Simulation summary

monoclinic Cu2BeSiSe2S2 (space group Pc)
functional: HSE06
valence band complexity factor Nv*K* from HSE06: 1.1
HSE06 hole effective mass along the lightest direction: 0.48 m_0
HSE06 hole effective mass along the heaviest direction: 1.91 m_0
minimum vertical separation between the two highest valence bands near the VBM (HSE06): 0.06 eV
assured hole complexity factor calculated with the HSE06 hybrid functional: 1.1
assured m*_DOS,h (HSE06): 0.98 m_0

zinc-blende aluminum monophosphide (space group F-43m)
functional: HSE06
valence band complexity factor Nv*K* from HSE06: 3.5
HSE06 hole effective mass along the lightest direction: 0.68 m_0
HSE06 hole effective mass along the heaviest direction: 0.68 m_0
minimum vertical separation between the two highest valence bands near the VBM (HSE06): 0.00 eV
assured hole complexity factor calculated with the HSE06 hybrid functional: 3.5
assured m*_DOS,h (HSE06): 1.58 m_0

tetragonal ZnBeS2 (space group I-42d)
functional: HSE06
valence band complexity factor Nv*K* from HSE06: 1.7
HSE06 hole effective mass along the lightest direction: 0.81 m_0
HSE06 hole effective mass along the heaviest direction: 0.87 m_0
minimum vertical separation between the two highest valence bands near the VBM (HSE06): 0.01 eV
assured hole complexity factor calculated with the HSE06 hybrid functional: 1.7
assured m*_DOS,h (HSE06): 1.20 m_0

InGaP2 (space group Pmc21)
functional: HSE06
valence band complexity factor Nv*K* from HSE06: 1.1
HSE06 hole effective mass along the lightest direction: 0.27 m_0
HSE06 hole effective mass along the heaviest direction: 1.00 m_0
minimum vertical separation between the two highest valence bands near the VBM (HSE06): 0.04 eV
assured hole complexity factor calculated with the HSE06 hybrid functional: 1.1
assured m*_DOS,h (HSE06): 0.54 m_0

Mg3SeS2 (space group Immm)
functional: HSE06
valence band complexity factor Nv*K* from HSE06: 4.1
HSE06 hole effective mass along the lightest direction: 0.28 m_0
HSE06 hole effective mass along the heaviest direction: 39.16 m_0
minimum vertical separation between the two highest valence bands near the VBM (HSE06): 0.13 eV
assured hole complexity factor calculated with the HSE06 hybrid functional: 2.6
assured m*_DOS,h (HSE06): 1.28 m_0

tetragonal MgZnBe2Te4 (space group I-4)
functional: HSE06
valence band complexity factor Nv*K* from HSE06: 1.8
HSE06 hole effective mass along the lightest direction: 0.50 m_0
HSE06 hole effective mass along the heaviest direction: 0.51 m_0
minimum vertical separation between the two highest valence bands near the VBM (HSE06): 0.01 eV
assured hole complexity factor calculated with the HSE06 hybrid functional: 1.8
assured m*_DOS,h (HSE06): 0.74 m_0

CdAl2Te4 (space group Pc)
functional: HSE06
valence band complexity factor Nv*K* from HSE06: 0.9
HSE06 hole effective mass along the lightest direction: 0.47 m_0
HSE06 hole effective mass along the heaviest direction: 1.06 m_0
minimum vertical separation between the two highest valence bands near the VBM (HSE06): 0.04 eV
assured hole complexity factor calculated with the HSE06 hybrid functional: 0.9
assured m*_DOS,h (HSE06): 0.69 m_0

tetragonal MgBeTe2 (space group I-42d)
functional: HSE06
valence band complexity factor Nv*K* from HSE06: 1.1
HSE06 hole effective mass along the lightest direction: 0.56 m_0
HSE06 hole effective mass along the heaviest direction: 0.65 m_0
minimum vertical separation between the two highest valence bands near the VBM (HSE06): 0.02 eV
assured hole complexity factor calculated with the HSE06 hybrid functional: 1.1
assured m*_DOS,h (HSE06): 0.64 m_0

InAlN2 (space group Pna21)
functional: HSE06
valence band complexity factor Nv*K* from HSE06: 1.3
HSE06 hole effective mass along the lightest direction: 1.52 m_0
HSE06 hole effective mass along the heaviest direction: 2.60 m_0
minimum vertical separation between the two highest valence bands near the VBM (HSE06): 0.01 eV
assured hole complexity factor calculated with the HSE06 hybrid functional: 1.3
assured m*_DOS,h (HSE06): 2.49 m_0

Ag2SnCl4 (space group Fmm2)
functional: HSE06
valence band complexity factor Nv*K* from HSE06: 1.2
HSE06 hole effective mass along the lightest direction: 0.38 m_0
HSE06 hole effective mass along the heaviest direction: 1.53 m_0
minimum vertical separation between the two highest valence bands near the VBM (HSE06): 0.62 eV
assured hole complexity factor calculated with the HSE06 hybrid functional: 1.2
assured m*_DOS,h (HSE06): 0.59 m_0

antifluorite magnesium methanide
functional: HSE06
valence band complexity factor Nv*K* from HSE06: 17.8
HSE06 hole effective mass along the lightest direction: 0.83 m_0
HSE06 hole effective mass along the heaviest direction: 0.83 m_0
minimum vertical separation between the two highest valence bands near the VBM (HSE06): 0.00 eV
assured hole complexity factor calculated with the HSE06 hybrid functional: 17.8
assured m*_DOS,h (HSE06): 5.66 m_0

orthorhombic CaMg2AsP (space group Pnma)
functional: HSE06
valence band complexity factor Nv*K* from HSE06: 3.3
HSE06 hole effective mass along the lightest direction: 0.33 m_0
HSE06 hole effective mass along the heaviest direction: 4.66 m_0
minimum vertical separation between the two highest valence bands near the VBM (HSE06): 0.00 eV
assured hole complexity factor calculated with the HSE06 hybrid functional: 3.3
assured m*_DOS,h (HSE06): 1.82 m_0

Mg6SbAsN2 (space group P4/mmm)
functional: HSE06
valence band complexity factor Nv*K* from HSE06: 1.2
HSE06 hole effective mass along the lightest direction: 0.32 m_0
HSE06 hole effective mass along the heaviest direction: 0.78 m_0
minimum vertical separation between the two highest valence bands near the VBM (HSE06): 0.04 eV
assured hole complexity factor calculated with the HSE06 hybrid functional: 1.2
assured m*_DOS,h (HSE06): 0.45 m_0

hexagonal Tl4In3AlS8 (space group P63/mmc)
functional: HSE06
valence band complexity factor Nv*K* from HSE06: 4.1
HSE06 hole effective mass along the lightest direction: 0.15 m_0
HSE06 hole effective mass along the heaviest direction: 2.25 m_0
minimum vertical separation between the two highest valence bands near the VBM (HSE06): 0.92 eV
assured hole complexity factor calculated with the HSE06 hybrid functional: 4.1
assured m*_DOS,h (HSE06): 1.02 m_0

orthorhombic AgHg2BS4 (space group Pmn21)
functional: HSE06
valence band complexity factor Nv*K* from HSE06: 1.7
HSE06 hole effective mass along the lightest direction: 0.89 m_0
HSE06 hole effective mass along the heaviest direction: 1.44 m_0
minimum vertical separation between the two highest valence bands near the VBM (HSE06): 0.02 eV
assured hole complexity factor calculated with the HSE06 hybrid functional: 1.7
assured m*_DOS,h (HSE06): 1.64 m_0

rhombohedral GePH4Cl3 (space group R3m)
functional: HSE06
valence band complexity factor Nv*K* from HSE06: 1.0
HSE06 hole effective mass along the lightest direction: 0.27 m_0
HSE06 hole effective mass along the heaviest direction: 0.31 m_0
minimum vertical separation between the two highest valence bands near the VBM (HSE06): 2.71 eV
assured hole complexity factor calculated with the HSE06 hybrid functional: 1.0
assured m*_DOS,h (HSE06): 0.29 m_0